Calculated properties

* AgAsSe2 (R-3): r²SCAN+rVV10 energy above hull (E_hull) 0.0 meV per atom, atomization energy per atom 3.05 eV/atom, volumetric mass density 5.92 g/cm3